1. TiNi3Zn2 in P4/mmm: LDA electronic density of states near the Fermi level (within about 0.2 eV) 0.689 states/eV per atom
2. Rb2Sb2STeSe2 in P1, no. 1: HSE06 (remark: doubtful: it includes the strain energy of another functional's geometry) alloy formation enthalpy from the P1 parent compounds Rb2Sb2SSe3 and Rb2Sb2STe3 6.670 meV per atom
3. B2 PdCu: AM05+SOC electronic density of states near the Fermi level (within about 0.2 eV) 1.007 states/eV per atom, ⟨vF⟩ 3.009 10⁵ m/s
4. K2NbAsO6 in Fm-3m, no. 225: r²SCAN (remark: doubtful) mh* (harmonic average over directions) 1.365 m_e